Simulation summary

Task: estimate the PBEsol+SOC result for RhO2F6 (#2).
Answer: maximum site-projected spin moment 1.309 Bohr magnetons and maximum absolute site-resolved orbital moment m_orb 0.048 Bohr magnetons

Q: What does HSE give for FeTiF6 (P-1) (remark: not the ground state)?
A: The maximum site-projected spin moment is 3.617 Bohr magnetons.